Calculated properties

We ran r²SCAN+rVV10 on a freestanding (111) film of cubic-phase CeO2 (fluorite, space group Fm-3m) with a thickness of 5 cation layers (lateral cell dimensions optimized, as-cut areas used, no adsorbates) (remark: not checked against measurements) and found that its average cation Bader charge in cation layer 1 from the surface (averaged over both surfaces) is 2.37 e, its average cation Bader charge in cation layer 2 from the surface (averaged over both surfaces) is 2.38 e and its average cation Bader charge in cation layer 3 from the surface (averaged over both surfaces) is 2.38 e.
When a freestanding (110)-oriented film of rocksalt AlN (Fm-3m, 10 cation layers thick) (2 by 2 cell, each surface having taken up 2 HF for every 46 Å²) is calculated with r²SCAN+rVV10 (remark: not checked against measurements), the average cation Bader charge in cation layer 1 from the surface (averaged over both surfaces) is 2.43 e, the average cation Bader charge in cation layer 2 from the surface (averaged over both surfaces) is 2.46 e, the average cation Bader charge in cation layer 3 from the surface (averaged over both surfaces) is 2.47 e, the average cation Bader charge in cation layer 4 from the surface (averaged over both surfaces) is 2.47 e and the average cation Bader charge in cation layer 5 from the surface (averaged over both surfaces) is 2.47 e.
When an unsupported (0001)-oriented slab of 4 cation layers from the P-3m1 hexagonal polymorph of La2O3 (3.9 × 3.9 × 6.1 Å cell setting, 2×2 lateral supercell, uptake of 1 NH3 per 53 Å² of each surface) is calculated with r²SCAN+rVV10 (remark: not checked against measurements), the average cation Bader charge in cation layer 1 from the surface (averaged over both surfaces) is 2.08 e and the average cation Bader charge in cation layer 2 from the surface (averaged over both surfaces) is 2.08 e.
When a free-standing ZrO2 slab (parent phase: non-polar orthorhombic Pbcn, orientation: (111), cation layers: 5) (hkl in the 5.0 × 5.6 × 5.2 Å cell setting, 1 HF/48 Å² adsorbed on each face) is calculated with r²SCAN+rVV10 (remark: not checked against measurements; the Pbcn crystal isn't quite a minimum; it may have no barrier to the lower form; sensitive to the arrangement of H; only metastable), the average cation Bader charge in cation layer 1 (counted from the surface with the higher vacuum level) is 2.67 e, the average cation Bader charge in cation layer 2 (counted from the surface with the higher vacuum level) is 2.68 e, the average cation Bader charge in cation layer 3 (counted from the surface with the higher vacuum level) is 2.68 e, the average cation Bader charge in cation layer 4 (counted from the surface with the higher vacuum level) is 2.68 e and the average cation Bader charge in cation layer 5 (counted from the surface with the higher vacuum level) is 2.67 e.
We ran r²SCAN+rVV10 on an unsupported (0001) nanosheet of 6 cation layers taken from the wurtzite polymorph of ZnO (P6_3mc) ((2×2) surface cell of 36 Å², F⁻ added to the positive face and H⁺ to the negative face, 3 of each) (remark: not checked against measurements) and found that its layer-averaged cation Bader charge (cation layer 1, numbered from the positive face of the polarisation) is 1.39 e, its layer-averaged cation Bader charge (cation layer 2, numbered from the positive face of the polarisation) is 1.27 e, its layer-averaged cation Bader charge (cation layer 3, numbered from the positive face of the polarisation) is 1.26 e, its layer-averaged cation Bader charge (cation layer 4, numbered from the positive face of the polarisation) is 1.26 e, its layer-averaged cation Bader charge (cation layer 5, numbered from the positive face of the polarisation) is 1.25 e and its layer-averaged cation Bader charge (cation layer 6, numbered from the positive face of the polarisation) is 1.24 e.
We ran r²SCAN+rVV10 on a free-standing HfO2 slab (parent phase: tetragonal P42/nmc, orientation: (112), cation layers: 8) (both surfaces with 3 × (2 F in place of one O) per 36 Å² cell each, indexed to a 3.6 Å × 3.6 Å × 5.2 Å cell) (remark: not checked against measurements; it may have no barrier to the lower form; only metastable) and found that its average cation Bader charge in cation layer 1 (counted from the surface with the higher vacuum level) is 2.72 e, its average cation Bader charge in cation layer 2 (counted from the surface with the higher vacuum level) is 2.69 e, its average cation Bader charge in cation layer 3 (counted from the surface with the higher vacuum level) is 2.69 e, its average cation Bader charge in cation layer 4 (counted from the surface with the higher vacuum level) is 2.67 e, its average cation Bader charge in cation layer 5 (counted from the surface with the higher vacuum level) is 2.68 e and its average cation Bader charge in cation layer 6 (counted from the surface with the higher vacuum level) is 2.68 e.